Computed values

Formula & Space group & Case & Functional & Result & experiment \\
\hline
Sc6SiGeC2 & Fm-3m & - & DFT-LDA & lowest optical phonon at the zone centre (negative if imaginary) 88.11 cm⁻¹ & - \\
half-Heusler NiZrGe & No. 216 & under biaxial strain of -1.5% in the (001) plane & DFT (PBEsol) & lowest optical phonon at the zone centre (negative if imaginary) 212.4 cm⁻¹; mean lattice thermal conductivity at 300 K 21.08 W/(m K); lattice thermal conductivity across the c axis at 300 K 21.30 W/(m K); lattice thermal conductivity along the c axis at 300 K 20.63 W/(m K); mean lattice thermal conductivity at 300 K with a single isotope of each element 24.32 W/(m K) & - \\
Ti2ZrSe6 & No. 148 & under biaxial strain of +1.5% in the (0001) plane & rVV10 & lowest optical phonon at the zone centre (negative if imaginary) 64.20 cm⁻¹ & - \\
TlPd7 & No. 139 & - & DFT (PBEsol) & lowest optical phonon at the zone centre (negative if imaginary) 85.08 cm⁻¹ & - \\
Ti3Pb2O8 & No. 12 & under biaxial strain of +0.5% in the (010) plane & DFT (PBEsol) & lowest optical phonon at the zone centre (negative if imaginary) 72.86 cm⁻¹; mean electronic relative permittivity 6.332; long-wavelength refractive index (mean over directions) 2.516 & - \\
ScGaAl2N4 & P4mm & at 4 GPa & DFT (PBEsol) & lowest optical phonon at the zone centre (negative if imaginary) 154.9 cm⁻¹; mean lattice thermal conductivity at 300 K 10.30 W/(m K); lattice thermal conductivity across the c axis at 300 K 11.50 W/(m K); lattice thermal conductivity along the c axis at 300 K 7.908 W/(m K); mean lattice thermal conductivity at 300 K with a single isotope of each element 10.32 W/(m K) & - \\
PtKO6I & No. 149 & biaxially strained by +1.5% in the (11-20) plane, cell otherwise fixed & DFT (PBEsol) & lowest optical phonon at the zone centre (negative if imaginary) 91.16 cm⁻¹; mean electronic relative permittivity 4.268; long-wavelength refractive index (mean over directions) 2.066 & - \\
WPtCaO6 & No. 149 & same cell size and shape as SrPtWO6 & DFT (PBEsol) & lowest optical phonon at the zone centre (negative if imaginary) 105.1 cm⁻¹ & - \\
L12 Pt3Ti & No. 221 & [111] axis strained uniaxially by -2% & EAM (force field) & lowest optical phonon at the zone centre (negative if imaginary) 90.57 cm⁻¹ & - \\
CrB-type strontium monosilicide & - & - & HISS & lowest optical phonon at the zone centre (negative if imaginary) 114.2 cm⁻¹ & - \\
SiS2-type beryllium dibromide & - & - & r2SCAN+D3(BJ) & lowest optical phonon at the zone centre (negative if imaginary) 51.64 cm⁻¹; mean lattice thermal conductivity at 300 K 2.955 W/(m K); mean lattice thermal conductivity at 300 K with a single isotope of each element 2.991 W/(m K) & - \\
NiPtHf2 & No. 38 & - & DFT (PBEsol) & lowest optical phonon at the zone centre (negative if imaginary) 97.84 cm⁻¹ & - \\
lead diselenide (PbSe2) & No. 140 & under biaxial strain of +1.5% in the (001) plane & GFN1-xTB (tight binding) & lowest optical phonon at the zone centre (negative if imaginary) 48.29 cm⁻¹ & - \\
TiZn2Al & P4/mmm & - & hybrid DFT (HSE06) & lowest optical phonon at the zone centre (negative if imaginary) 146.4 cm⁻¹ & - \\
ZnCaSrTeO6 & No. 8 & - & MACE-MPA-0+D3(BJ) (machine-learned potential) & lowest optical phonon at the zone centre (negative if imaginary) 41.21 cm⁻¹ & - \\
ordered Sn0.375Si0.125Ge0.5 & No. 8 & [001] axis strained uniaxially by +3% & DFT (r2SCAN) & lowest optical phonon at the zone centre (negative if imaginary) 42.73 cm⁻¹ & - \\
ZrRu2Sn & Fm-3m & -1% biaxial strain in the (001) plane & DFT (r2SCAN) & lowest optical phonon at the zone centre (negative if imaginary) 186.6 cm⁻¹ & - \\
HgZnCuBO4 & No. 82 & - & MACE-MPA-0 (machine-learned potential) & lowest optical phonon at the zone centre (negative if imaginary) -29.99 cm⁻¹ & - \\
β′-MoO3 & P21/c & - & DFT (r2SCAN) & lowest optical phonon at the zone centre (negative if imaginary) 40.61 cm⁻¹; mean electronic relative permittivity 5.481; long-wavelength refractive index (mean over directions) 2.341 & MoO3 (Pnma): electronic permittivity = 5.7, refractive index = 2.3 \\
SBr & No. 41 & under 6 GPa pressure & PBEsol+D3 & lowest optical phonon at the zone centre (negative if imaginary) 57.59 cm⁻¹ & - \\
Sn2GaCuBa & No. 107 & - & PET-OMat-S (machine-learned potential) & lowest optical phonon at the zone centre (negative if imaginary) 68.34 cm⁻¹ & - \\
L12 SnPd3 & No. 221 & - & DFT (PBEsol) & lowest optical phonon at the zone centre (negative if imaginary) 113.7 cm⁻¹ & - \\
SnPb2F8 & No. 12 & - & SevenNet-0 (machine-learned potential) & lowest optical phonon at the zone centre (negative if imaginary) 53.86 cm⁻¹ & - \\
CGeSi4 & No. 156 & - & hybrid DFT (HSE06) & lowest optical phonon at the zone centre (negative if imaginary) 71.32 cm⁻¹ & - \\